According to PET-MAD-S 1.6 (machine-learned potential), a Bi₂Sb₂Se₃Te₃(0 1 0) slab (#8) (thickness t = 8.4 Å) has a surface energy of 0.26 J/m². According to HSE06@PBE, a zinc-blende gallium nitride(1 1 0) slab (thickness t = 9.5 Å) has an ionization potential of 6.66 eV. When GaN (P63mc) is measured, the ionisation energy is 7.5 eV (p-type; sum of electron affinity and band gap). At the HSE06@PBE level, a sheet of PbSnI4 (P2/m) (2 layers) shows an electron affinity of 3.54 eV. According to DFT (LDA), a neutral missing Zn atom (VZn) in ZnGeN₂ (zinc germanium nitride) (#156) (36-atom supercell) (remark: doubtful) has a net spin moment of the cell of 0.148 μB and a largest spin moment on one atom of 0.036 μB. According to DFT-HSE06, Co₄SiGe₃ (#146) (biaxial ε∥ = -1% in (0001) ∥ {111}_cubic) has a calculated gap between filled and empty levels of 0.079 eV. At the DFT-PBE level, Al₄PAs₃ (#25) shows a transverse speed of sound in a polycrystal of 3.549 km/s and an elastic Debye temperature of 413.7 K. At the r2SCAN+D3(BJ) level, the (112̄0) surface plane of SrSi₂ (strontium disilicide) (#166) (thickness t = 9.7 Å) (remark: doubtful: it includes the strain energy of another functional's geometry) shows a surface energy of 1.10 J/m². At the AM05 level, the (100) surface of HfO2 (Pca21) (5.2 Å film) shows an electron affinity of 3.13 eV. In experiments on HfO2 (phase not stated), the electron affinity is 2.7 eV. At the PBE+D3 level, Ga-site Pb (PbGa) (site 1 of 2) in GaAlN₂ (#156) (dopant: Pb, 25%) (remark: doubtful) shows a net spin moment of the cell of 0.062 μB and a largest spin moment on one atom of 0.022 μB. At the DFT-HSE06 level, monoclinic zirconia shows a calculated band gap of 5.21 eV. In the lab, it shows a band gap of 5.83 eV (monoclinic, direct). According to SCAN, rock-salt MgSe (Fm-3m) has a hole mass (harmonic mean over directions) of 0.402 m_e. According to PBE+D3(BJ), an isolated sheet of SbBr₃ (antimony tribromide) (#148) (thickness of 2 layers) has an ionization potential of 6.63 eV. According to PBE+D3(BJ), an isolated sheet of Ta₂PdS₆ (#12) (thickness of 2 layers) has a density of states within about 0.2 eV of the Fermi level of 0.146 states/eV per atom. According to PET-MAD-S 1.6 (machine-learned potential), the (111) surface of Pd3In (Pm-3m) (4.5 Å film) has a surface energy of 1.31 J/m². At the SevenNet-l3i5 (machine-learned potential) level, clinopyroxene MgGeO3 (C2/c) shows an energy of formation of -2.14 eV per atom. In experiments on MgGeO3 (phase not stated), the formation enthalpy is -1208.3 kJ/mol (298 K). According to DFT-PBEsol, Re₂WMoO₁₂ (#99) has a density of 6.538 g/cm³, a lattice constant a of 5.313 Å, a lattice constant c of 7.596 Å, a mean distance from W to its 5 nearest neighbours of 1.884 Å and a mean distance from Re to its 5 nearest neighbours of 1.850 Å.